intermetallic YMo2Mn (P4/nmm, no. 129); r2SCAN; formation energy 0.18 eV/atom
Si2B11P (Cm, no. 8); r2SCAN; bulk modulus 184 GPa